Relaxed structures from a DFT study of interstitial H near the interface of HfO2 on Ge(001)

They can include metastable forms and reference structures, such as a clean host or a free molecule. Learned potentials proposed many of the starting structures, and made any amorphous part.

A periodic cell (Ge88H5Hf37O86, net moment 1 μB), relaxed in HSE06:
216
Lattice="11.3521 0 0 0 11.3521 0 -0.0988 -0.4446 27.7928" pbc="T T T"
Ge 3.241 5.021 0.431
Ge 11.12 8.765 0.449
Ge 0.333 2.424 0.49
Ge 5.917 7.972 0.511
Ge 5.09 3.258 0.579
Ge 8.183 5.533 0.551
Ge 2.663 0.078 0.665
Ge 8.828 11.249 0.705
Ge 9.846 7.035 1.689
Ge 7.101 9.801 1.739
Ge 4.164 6.888 1.821
Ge 4.214 1.43 1.932
Ge 1.471 4.126 1.863
Ge 6.917 4.086 2
Ge 1.306 9.902 1.984
Ge 10.092 1.386 2.092
Ge 11.313 5.612 3.133
Ge 2.794 8.404 3.224
Ge 8.505 8.426 3.25
Ge 5.676 11.257 3.183
Ge 8.484 2.752 3.337
Ge 2.785 2.736 3.41
Ge 5.61 5.616 3.381
Ge 0.029 11.269 3.527
Ge 1.377 6.982 4.638
Ge 4.248 9.849 4.641
Ge 7.083 1.272 4.687
Ge 9.923 4.237 4.676
Ge 7.076 7.049 4.718
Ge 4.22 4.168 4.769
Ge 9.885 9.81 4.758
Ge 1.443 1.352 4.877
Ge 8.488 -0.095 6.142
Ge 5.682 2.73 6.109
Ge 2.793 5.606 6.112
Ge 8.512 5.641 6.13
Ge -0.008 8.39 6.109
Ge 5.662 8.47 6.122
Ge 11.324 2.814 6.16
Ge 2.892 11.249 6.179
Ge 9.902 1.354 7.534
Ge 7.09 4.179 7.511
Ge 4.221 7.029 7.507
Ge 1.413 9.816 7.521
Ge 4.307 1.342 7.583
Ge 1.415 4.219 7.57
Ge 9.936 7.029 7.58
Ge 7.095 9.864 7.562
Ge -0.013 -0.095 8.921
Ge 5.65 5.607 8.921
Ge 5.731 -0.067 9.002
Ge 2.861 2.791 8.963
Ge 8.521 2.803 8.959
Ge 0.012 5.626 9.001
Ge 2.815 8.415 8.965
Ge 8.537 8.486 8.998
Ge 1.413 1.332 10.286
Ge 7.078 7.035 10.312
Ge 4.276 9.826 10.311
Ge 7.16 1.373 10.391
Ge 4.253 4.234 10.411
Ge 9.967 4.189 10.382
Ge 1.397 7.051 10.443
Ge 9.968 9.898 10.459
Ge 2.851 -0.084 11.669
Ge 8.554 5.698 11.729
Ge 0.038 2.706 11.772
Ge 5.71 2.778 11.774
Ge 5.649 8.414 11.768
Ge 8.617 0.047 11.893
Ge 2.77 5.606 11.877
Ge 0.041 8.493 11.943
Ge 4.196 1.362 13.062
Ge 7.29 4.119 13.076
Ge 7.066 9.947 13.077
Ge 1.334 4.15 13.244
Ge 4.201 7.035 13.251
Ge 9.942 7.03 13.316
Ge 1.555 9.955 13.253
Ge 10.102 1.386 13.409
Ge 5.936 5.696 14.285
Ge 5.501 -0.13 14.437
Ge 10.85 5.12 14.52
Ge 8.257 8.405 14.528
Ge 2.726 2.602 14.565
Ge 9.114 3.344 14.574
O 6.869 7.233 14.682
Ge 3.185 8.779 14.705
Ge 0.469 0.164 14.858
O 4.341 10.095 15.233
O 1.691 1.383 15.463
H 6.282 0.569 15.551
O 3.9 3.29 15.585
H -0.054 5.38 15.947
O 5.891 5.29 15.993
O 8.611 3.095 16.225
O 2.951 5.756 16.198
O 8.114 8.852 16.235
O 11.16 10.626 16.156
O 2.537 8.496 16.269
O 8.526 5.985 16.718
Hf 6.679 7.168 16.855
O -0.042 7.838 17.093
O 5.061 8.181 17.081
Hf 4.071 4.516 17.282
O 4.338 0.683 17.463
O 5.778 3.103 17.492
Hf 7.49 4.224 17.493
Hf 1.851 6.856 17.456
O 8.105 0.606 17.578
Hf 4.161 9.893 17.634
O 2.148 10.646 17.624
O 2.475 3.286 17.878
Hf 2.414 1.229 18.03
O 0.305 5.562 17.996
Hf 0.343 9.659 17.973
O 6.188 10.412 18.027
Hf 6.246 1.232 18.135
Hf 8.157 9.907 18.128
O 0.413 1.659 18.268
O 5.88 5.704 18.307
Hf 9.886 6.707 18.289
O 7.654 7.807 18.545
Hf 9.725 1.545 18.643
O 10.006 10.837 18.555
O 3.052 5.727 18.736
O 1.878 8.343 18.901
O 7.924 2.74 18.995
O 10.278 3.518 19.012
O 8.27 5.329 18.994
Hf 0.879 3.884 19.061
O 10.046 8.583 19.136
O 4.127 9.846 19.631
O 5.755 0.907 20.015
O 2.794 0.977 19.97
Hf 6.748 6.505 19.95
O 0.653 10.397 20.015
O 4.208 3.636 20.061
O 7.902 10.26 20.13
O 10.166 6.06 20.244
Hf 8.965 4.121 20.511
O 10.054 1.149 20.649
O 6.008 8.208 20.617
O 1.123 2.709 20.723
O 1.282 5.142 20.705
Hf 3.339 5.368 20.741
Hf 2.467 9.121 20.735
Hf 9.888 10.054 20.727
Hf 5.894 10.27 20.872
Hf 4.369 1.986 21.081
Hf 0.925 0.761 21.201
O 3.274 7.337 21.309
O 7.754 5.513 21.374
O 5.296 5.784 21.446
O 10.335 3.81 21.914
Hf 10.828 6.783 21.947
O 0.769 8.327 21.853
O 9.387 8.438 21.887
O 7.903 3.093 22.02
O 4.145 9.553 22.097
O 1.969 10.67 22.215
O 5.282 0.364 22.417
Hf 0.938 3.838 22.445
Hf 5.03 7.746 22.42
O 10.818 10.819 22.356
O 2.984 1.709 22.529
O 8.085 0.404 22.603
O 2.962 4.443 22.552
Hf 9.426 1.833 22.732
O 5.206 3.077 22.705
O 6.673 9.359 22.747
Hf 6.62 4.523 22.762
O 0.287 1.821 23.079
O 0.597 5.679 23.271
O 9.437 6.439 23.39
O 6.664 6.794 23.36
Hf 3.547 -0.155 23.496
Hf 0.635 9.525 23.576
Hf 8.286 8.239 23.66
Hf 6.702 -0.109 23.965
Hf 3.638 3.294 24.044
H 0.868 7.702 24.342
O 9.488 3.401 24.443
O 4.515 7.504 24.363
O 10.172 8.987 24.434
O 2.477 9.666 24.413
O 1.553 3.622 24.511
O 9.623 0.984 24.695
O 7.274 4.69 24.651
O 4.744 4.77 24.816
O 4.924 10.515 24.806
O 2.845 1.384 24.956
O 7.927 9.935 24.953
O 0.362 -0.345 25.132
O 6.973 1.601 25.066
Hf 0.848 1.655 25.062
Hf 9.245 5.399 25.058
Hf 1.368 5.898 25.246
Hf 6.025 6.331 25.267
O 8.042 7.049 25.475
Hf 9.748 10.539 25.593
Hf 3.663 8.796 25.756
Hf 8.588 2.306 25.864
O 10.974 5.784 26.018
O 2.381 7.371 26.183
O 10.963 2.289 26.665
O 2.453 4.702 26.66
O 5.37 7.882 26.663
H 5.508 2.342 27.003
O 8.633 4.158 26.953
H 0.392 7.942 26.964
O 8.624 0.474 27.061
O 3.423 9.977 27.373
O 9.896 9.662 27.611
O 1.463 0.822 27.662
O 6.712 6.058 27.672

A periodic cell (Ge176H9Hf74O172, charge +1), relaxed in HSE06:
431
Lattice="11.3521 11.3521 0 -11.3521 11.3521 0 -0.0988 -0.4446 27.7928" pbc="T T T"
Ge -0.269 20.153 0.427
Ge 0.387 2.467 0.521
Ge -5.536 7.939 0.519
Ge 5.954 7.951 0.492
Ge 0.291 13.681 0.483
Ge -3.275 5.501 0.595
Ge -0.355 8.743 0.556
Ge -2.611 11.267 0.634
Ge -8.682 11.398 0.625
Ge -3.148 16.848 0.55
Ge 3.362 5.011 0.669
Ge 2.627 11.311 0.662
Ge 8.776 11.301 0.705
Ge -6.209 14.593 0.676
Ge 5.074 14.557 0.672
Ge 3.254 16.297 0.654
Ge -4.294 9.768 1.714
Ge -1.499 18.375 1.667
Ge -1.61 6.989 1.757
Ge 7.113 9.78 1.759
Ge 4.268 6.901 1.94
Ge -7.141 12.733 1.937
Ge 4.181 12.679 1.935
Ge 1.412 15.366 1.913
Ge 4.156 18.215 1.933
Ge 1.495 4.111 1.951
Ge 1.286 9.831 2.026
Ge 1.283 21.264 1.974
Ge -1.254 1.396 2.079
Ge -1.333 12.702 2.071
Ge 6.875 15.418 2.089
Ge -4.415 15.484 2.073
Ge -0.056 16.932 3.146
Ge -0.069 5.589 3.175
Ge -5.691 11.218 3.204
Ge 5.666 11.212 3.215
Ge -2.93 8.408 3.29
Ge 2.798 8.368 3.283
Ge -2.833 19.747 3.263
Ge 2.754 19.756 3.258
Ge 2.75 13.993 3.439
Ge -2.876 14.095 3.363
Ge 8.488 14.092 3.365
Ge 5.648 5.608 3.498
Ge -0.035 11.234 3.515
Ge -8.555 14.037 3.455
Ge 5.579 16.94 3.479
Ge 0.013 22.617 3.532
Ge -1.451 4.219 4.72
Ge 1.358 6.952 4.672
Ge -7.132 9.83 4.668
Ge 4.233 9.829 4.684
Ge -4.286 12.608 4.698
Ge 7.076 12.602 4.704
Ge -1.446 15.573 4.703
Ge 1.346 18.315 4.657
Ge -4.321 7.035 4.789
Ge 7.104 7.054 4.786
Ge -1.515 9.788 4.776
Ge -7.14 15.493 4.816
Ge 4.166 15.465 4.807
Ge -1.475 21.152 4.773
Ge 1.384 12.644 4.901
Ge -9.932 12.679 4.911
Ge 2.766 5.572 6.146
Ge -0.037 8.377 6.12
Ge -5.677 14.052 6.142
Ge 5.662 14.052 6.133
Ge 2.753 16.937 6.142
Ge -0.027 19.726 6.136
Ge -0.05 2.792 6.194
Ge -2.866 5.623 6.167
Ge -5.743 8.454 6.175
Ge 5.648 8.455 6.162
Ge -8.483 11.223 6.21
Ge -2.9 11.246 6.171
Ge 2.857 11.219 6.205
Ge 8.471 11.237 6.166
Ge -0.054 14.146 6.185
Ge -2.837 16.971 6.178
Ge -4.289 4.157 7.54
Ge 4.194 7.008 7.527
Ge 1.377 9.795 7.542
Ge -4.276 15.509 7.54
Ge -1.473 1.333 7.569
Ge 1.386 4.196 7.606
Ge -1.437 7.017 7.594
Ge -4.302 9.857 7.596
Ge 7.069 9.856 7.597
Ge -7.067 12.67 7.608
Ge -1.483 12.697 7.565
Ge 4.27 12.672 7.601
Ge 1.375 15.559 7.606
Ge -1.426 18.368 7.618
Ge 4.17 18.362 7.558
Ge 1.392 21.147 7.558
Ge -0.031 -0.111 8.95
Ge -5.732 5.585 8.942
Ge 5.623 5.582 8.925
Ge -0.035 11.252 8.934
Ge -2.86 2.783 8.985
Ge 2.838 2.763 8.977
Ge -0.024 5.612 9.011
Ge -8.576 8.408 9.023
Ge 2.778 8.393 8.97
Ge -2.837 8.475 8.999
Ge 8.514 8.469 9.016
Ge -5.668 11.264 9.045
Ge 5.68 11.261 9.02
Ge -2.857 14.144 8.998
Ge 2.836 14.136 8.976
Ge -0.019 16.966 9.049
Ge 1.399 1.316 10.32
Ge -4.293 7.024 10.31
Ge 7.042 7.017 10.312
Ge 4.206 9.817 10.334
Ge 1.382 12.69 10.302
Ge -1.405 4.177 10.404
Ge 4.225 4.21 10.416
Ge 1.359 7.037 10.447
Ge -7.135 9.837 10.39
Ge -4.229 12.708 10.419
Ge 7.097 12.713 10.4
Ge -1.425 15.54 10.438
Ge 4.222 15.568 10.444
Ge -1.407 9.888 10.462
Ge 9.945 9.879 10.48
Ge 1.35 18.399 10.503
Ge -2.837 5.674 11.718
Ge 5.591 8.374 11.731
Ge 2.799 11.275 11.678
Ge 0.033 2.707 11.775
Ge 2.731 5.582 11.848
Ge -5.704 8.401 11.754
Ge -8.561 11.282 11.758
Ge -5.675 14.119 11.786
Ge 0.023 14.065 11.791
Ge 5.665 14.102 11.807
Ge -2.865 17.049 11.756
Ge 0.01 8.482 11.938
Ge -2.751 11.388 11.888
Ge 8.555 11.378 11.857
Ge 2.759 16.965 11.896
Ge -0.014 19.842 12.003
Ge 6.985 9.933 13.018
Ge -4.105 4.108 13.096
Ge -4.299 9.945 13.071
Ge -7.169 12.738 13.137
Ge 4.136 12.696 13.115
Ge -4.119 15.456 13.117
Ge 4.167 6.975 13.225
Ge -1.341 1.405 13.343
Ge 1.328 4.158 13.276
Ge -7.14 7.039 13.253
Ge -1.438 7.007 13.29
Ge 1.489 9.972 13.271
Ge 1.315 15.521 13.271
Ge -9.875 9.961 13.362
Ge -1.284 12.74 13.414
Ge -1.519 18.405 13.366
Ge -5.449 5.668 14.305
Ge -5.518 16.963 14.344
Ge -5.813 11.24 14.449
Ge 5.458 11.167 14.433
Ge -0.548 5.104 14.502
Ge -3.116 8.376 14.483
Ge 8.037 8.391 14.534
Ge -0.554 16.482 14.499
Ge -2.277 3.324 14.554
Ge -8.092 8.842 14.642
Ge 3.142 8.75 14.589
Ge 2.664 13.947 14.607
Ge -2.27 14.688 14.553
Ge 2.665 2.589 14.652
O -4.487 7.196 14.699
O 6.696 7.174 14.696
Ge 0.272 0.229 14.816
Ge 0.376 11.515 14.866
O 4.355 9.979 15.25
O -6.944 10.114 15.255
O 1.517 1.411 15.466
H 6.268 11.862 15.538
H -5.01 11.955 15.546
O 1.598 12.746 15.548
O 3.803 14.499 15.756
H -0.074 5.374 15.914
H -0.104 16.755 15.929
O -5.424 5.228 16.02
O -7.797 14.171 16.128
O -5.544 16.587 16.077
O -2.722 3.028 16.231
O -8.586 8.442 16.221
O 2.503 8.408 16.154
O -3.214 8.807 16.208
O 7.558 8.935 16.155
O -2.731 14.464 16.235
O 3.011 5.563 16.335
O -0.312 10.778 16.258
O 10.865 11.052 16.268
O 3.146 17.092 16.316
O -2.784 5.915 16.7
O -2.937 17.4 16.683
Hf -4.621 7.098 16.843
Hf 6.527 7.172 16.884
O -0.031 7.857 17.025
O -6.123 8.214 17.15
O 4.811 7.96 17.327
Hf 1.902 6.849 17.405
O -9.205 10.67 17.414
O 4.255 12.014 17.379
Hf 4.065 15.74 17.381
O 0.454 19.444 17.439
Hf -3.836 4.179 17.475
Hf 4.002 4.357 17.544
O 2.115 10.597 17.526
O -3.198 11.912 17.488
O -6.966 11.98 17.526
O -5.542 14.445 17.543
O 5.793 14.396 17.489
Hf -3.814 15.627 17.494
Hf 2.126 18.34 17.523
Hf 4.054 9.787 17.557
O 8.087 11.894 17.577
O -1.656 20.246 17.57
Hf -8.853 12.645 17.659
Hf -7.244 9.773 17.76
Hf 2.367 12.582 17.83
O 0.34 5.589 17.906
O 6.022 10.35 17.885
O 2.261 14.63 17.868
O 0.32 17.086 17.886
Hf 0.194 21.37 17.944
Hf 0.347 9.636 17.955
Hf -3.267 9.874 18.023
Hf 6.156 12.48 18.009
Hf -1.408 18.297 18.003
O 2.207 3.288 18.141
Hf 8.055 9.877 18.091
O -5.138 10.416 18.074
Hf -5.054 12.558 18.098
Hf -1.419 6.62 18.235
O -5.416 5.679 18.356
O -5.386 16.985 18.443
O -3.533 7.745 18.528
Hf -1.57 12.815 18.496
O 0.443 1.038 18.571
Hf -1.675 1.517 18.603
O 7.601 7.799 18.556
O -1.412 10.669 18.626
O 0.475 12.538 18.635
O -8.452 8.328 18.826
O -0.887 14.786 18.839
O -0.897 3.402 18.906
O 2.891 5.654 18.878
O 1.941 8.309 18.859
O -3.341 14.034 18.922
O 2.871 16.883 18.85
O -2.98 5.245 18.992
O 7.979 14.097 18.961
O -2.82 16.646 19.01
O 9.832 10.809 19.116
Hf 0.953 15.596 19.069
Hf 0.882 4.214 19.307
O -1.007 8.314 19.274
O 3.977 9.877 19.612
O -10.327 10.094 19.831
O -7.045 10.116 19.811
O 2.808 12.449 19.845
O -8.466 12.467 19.765
Hf -4.485 6.482 19.948
O 5.681 12.247 19.908
O -7.094 15.023 19.925
O 4.257 15.043 19.93
O -1.122 18.511 19.931
O 0.658 10.262 20.026
O -5.397 12.327 20.034
Hf -4.46 17.835 19.97
O -3.361 10.079 20.102
O 7.54 10.26 20.074
O -0.987 5.789 20.187
Hf -2.322 15.211 20.406
Hf -2.266 3.979 20.475
O -1.362 12.777 20.534
O -5.261 8.194 20.612
O 5.969 8.159 20.614
Hf -1.429 9.701 20.647
Hf -10.313 12.065 20.583
O -1.607 1.579 20.654
Hf -8.643 9.137 20.721
Hf 2.396 9.071 20.728
O 1.188 14.345 20.688
O 1.119 2.741 20.838
Hf 3.464 5.383 20.838
Hf 5.633 10.238 20.773
Hf 0.974 12.305 20.804
Hf 3.414 16.742 20.816
O 1.251 16.91 20.846
Hf -5.27 10.291 20.947
Hf -6.921 13.336 20.921
O 1.346 5.292 21.021
Hf 4.41 13.412 20.969
Hf 9.199 10.725 21.131
O -3.466 5.448 21.349
O 3.303 7.322 21.338
O -3.559 16.6 21.291
O -5.959 5.749 21.426
O 3.398 18.664 21.358
O 5.379 5.783 21.502
O -0.893 15.979 21.548
Hf -0.342 18.161 21.673
O -1.953 8.179 21.904
O -0.889 3.962 22.046
Hf -0.445 6.523 21.994
O 0.735 8.247 22.009
O -9.303 10.854 22
O -1.983 20.323 21.96
O -3.339 3.1 22.119
O 4.058 9.525 22.101
O 1.854 10.82 22.099
O 0.913 19.706 22.069
O -7.157 9.503 22.209
O 10.94 11.318 22.171
O -3.105 14.31 22.155
O -0.756 10.833 22.261
Hf -6.197 7.716 22.43
Hf 5.086 7.71 22.421
O -3.479 11.451 22.399
O -6.031 11.692 22.43
O 5.262 11.709 22.359
O 3.045 13.111 22.405
O 8.165 11.74 22.514
Hf -1.986 12.645 22.504
O -8.18 13.168 22.529
O -5.932 14.406 22.501
Hf 0.817 15.345 22.46
O 2.855 15.802 22.523
Hf 1.117 3.79 22.608
O 3.129 4.414 22.606
O 5.216 14.518 22.601
Hf -4.632 4.521 22.756
O -4.649 9.206 22.842
O 6.607 9.333 22.771
O 0.207 13.291 22.812
Hf -4.551 15.792 22.827
Hf -1.716 2.029 22.875
O -1.85 18.038 23.052
Hf 0.557 21.234 23.317
O -4.633 6.661 23.409
O 6.792 6.745 23.351
Hf 0.549 9.73 23.448
Hf -7.789 11.23 23.385
Hf 3.436 11.278 23.383
O 0.298 2.12 23.546
O 0.752 5.67 23.511
O -1.804 6.316 23.528
Hf 8.348 8.319 23.591
O 0.41 17.101 23.592
Hf -2.999 8.118 23.725
Hf 6.682 11.215 23.869
Hf -4.688 11.163 24.031
Hf -7.403 14.541 23.966
Hf 3.618 14.581 23.965
O 2.416 9.677 24.3
O -9.007 9.808 24.307
O 4.612 7.45 24.4
O -6.795 7.475 24.352
O -1.039 20.457 24.407
O -1.976 3.392 24.516
O -1.03 8.936 24.489
O -1.162 14.861 24.531
O 1.598 15.001 24.511
O -1.738 12.391 24.566
O -3.496 15.819 24.607
O -6.076 16.025 24.611
O 1.952 3.657 24.705
O 4.869 10.509 24.748
O 9.318 12.334 24.687
Hf -1.634 16.899 24.692
O -4.149 4.584 24.753
O -6.451 10.439 24.784
O 2.708 12.738 24.785
O -3.315 9.906 24.901
O 7.939 9.95 24.911
O -8.203 12.74 24.948
O -4.323 12.985 24.851
Hf 0.573 13.187 24.87
O 4.615 16.079 24.871
O 0.319 11.122 25.002
O 6.679 12.928 24.966
O -11.059 11.214 25.101
Hf -2.15 5.331 25.211
Hf 1.152 1.678 25.317
Hf -5.412 6.244 25.32
Hf 6.256 6.361 25.289
O -3.092 18.357 25.34
Hf 1.406 5.553 25.438
Hf 1.441 17.045 25.445
O -3.326 7.001 25.528
Hf -7.751 8.839 25.593
Hf 3.823 8.959 25.566
Hf -1.58 10.597 25.621
Hf 9.747 10.609 25.605
Hf -2.725 13.984 25.57
O 2.144 7.489 25.778
Hf 8.258 13.658 25.809
O 2.177 18.804 25.764
O -0.362 5.579 26.146
O -0.343 17.192 26.171
H 1.474 7.993 26.256
O 5.377 7.876 26.636
O -0.181 2.457 26.682
O -6.191 7.782 26.683
O -0.42 13.551 26.655
O 2.705 4.976 26.877
O -2.774 11.774 26.946
O 2.468 16.105 26.885
H 0.342 19.38 26.919
O -2.815 4.081 27.019
H 0.098 7.755 27.041
O 8.522 11.902 27.06
H 5.477 13.736 27.059
H -5.849 13.777 27.051
O -2.761 15.25 27.14
O 3.263 9.829 27.267
O -8.05 9.911 27.264
O -1.461 9.668 27.611
O 9.864 9.735 27.591
O -9.811 12.224 27.6
O -4.566 17.42 27.557
O -4.731 6.022 27.651
O 1.396 12.032 27.728
